Computed values

## Bi2MnSe2Te2 [R-3m]
MACE-MPA-0+D3(BJ) (machine-learned potential) results
G_Hill: 18.16 GPa
E_VRH: 47.29 GPa
second-order elastic constant C11: 63.34 GPa
second-order elastic constant C12: 22.20 GPa
second-order elastic constant C13: 31.46 GPa
second-order elastic constant C33: 62.40 GPa

## Nb8C5N [Cmmm]
PET-OMAD-S (machine-learned potential) results
G_Hill: 134.5 GPa
E_VRH: 341.2 GPa
maximum zone-centre phonon frequency ω_max of the modelled cell: 741.0 1/cm
ΔE_mix vs. I4/mmm Nb4N3 and I4/mmm Nb4C3: 1.335 meV/atom
Hill-averaged Poisson ratio: 0.269
longitudinal wave velocity of the polycrystalline aggregate: 7.321 km/s

## HfZrH4 [C2/m]
PET-MAD-S 1.6 (machine-learned potential) results
remark: doubtful: it relaxed to a cell whose proportions differ from the given one's by over 8%
G_Hill: 25.01 GPa
E_VRH: 69.51 GPa
Hill-averaged Poisson ratio: 0.390
longitudinal wave velocity of the polycrystalline aggregate: 4.051 km/s
S-wave velocity of the polycrystalline material: 1.723 km/s
Debye temperature ΘD from the average sound velocity: 278.9 K

## AlGaYN3 [P2_1]
MACE-MPA-0+D3(BJ) (machine-learned potential) results
G_Hill: 67.39 GPa
E_VRH: 177.7 GPa
Hill-averaged Poisson ratio: 0.319
longitudinal wave velocity of the polycrystalline aggregate: 7.154 km/s
S-wave velocity of the polycrystalline material: 3.691 km/s
Debye temperature ΘD from the average sound velocity: 526.8 K

## RuTiCa2O6 [P4/mmm]
MACE-MPA-0 (machine-learned potential) results
G_Hill: 68.54 GPa
E_VRH: 182.1 GPa
second-order elastic constant C11: 260.4 GPa
second-order elastic constant C12: 147.1 GPa
second-order elastic constant C13: 119.8 GPa
second-order elastic constant C33: 294.9 GPa

## WMoGeSi3 [Amm2]
GGA-PBE results
G_Hill: 172.2 GPa
E_VRH: 401.2 GPa

## NiPdCoFe3 [P4mm]
SevenNet-0 (machine-learned potential) results
G_Hill: 45.48 GPa
E_VRH: 118.9 GPa
second-order elastic constant C11: 171.2 GPa
second-order elastic constant C12: 16.56 GPa
second-order elastic constant C13: 119.2 GPa
second-order elastic constant C33: 224.0 GPa

## Pt3Pd [Pm-3m]
GGA-PBEsol results
G_Hill: 71.93 GPa
E_VRH: 198.2 GPa
maximum zone-centre phonon frequency ω_max of the modelled cell: 210.6 1/cm
Drude plasma energy ħω_p averaged over directions: 7.801 eV
bulk resistivity × MFP, directional mean: 4.050 10⁻¹⁶ Ω m²
Hill-averaged Poisson ratio: 0.378

## Al3Ga3Y2N8 [Pm]
PET-OMat-S (machine-learned potential) results
G_Hill: 68.52 GPa
E_VRH: 177.9 GPa
maximum zone-centre phonon frequency ω_max of the modelled cell: 737.2 1/cm

## PdCo6 [C2/m]
PET-OMat-S (machine-learned potential) results
G_Hill: 83.34 GPa
E_VRH: 215.0 GPa

## NaLiGa8 [C2/m]
PET-OMat-S (machine-learned potential) results
G_Hill: 13.69 GPa
E_VRH: 36.80 GPa
Hill-averaged Poisson ratio: 0.344
longitudinal wave velocity of the polycrystalline aggregate: 3.443 km/s
S-wave velocity of the polycrystalline material: 1.680 km/s
Debye temperature ΘD from the average sound velocity: 206.6 K

## PtPdS2 [I4_122]
r2SCAN meta-GGA results
G_Hill: 28.32 GPa
E_VRH: 79.06 GPa
ΔE_mix vs. P42/mmc PtS and P42/mmc PdS: -1.628 meV/atom
Hill-averaged Poisson ratio: 0.396